DFT results

1. amorphous InGaZnO4 (cooled at 270 K/ps), Ga atom (with a share of the trapped electrons; neighbours O at 1.88, 1.88 and 1.93 Å; nearest metal In at 2.64 Å; 2.56 Å from the defect) at interstitial H (charge -1; as a hydroxyl; nearest metals Zn at 2.4 Å, Zn at 2.4 Å, In at 2.5 Å, Ga at 2.6 Å and In at 2.6 Å): HSE06 ΔSCF on r²SCAN geometries (remark: not checked against measurements; a learned potential made the glass; metals trap two of the electrons, and in HSE06 such forms are almost never as stable as charge +1; without the cell's charged background, about 0.2 eV higher per unit of positive charge) core-electron binding energy shift ΔCEBE of Ga 2p from the Ga mean in the defect-free film -0.42 eV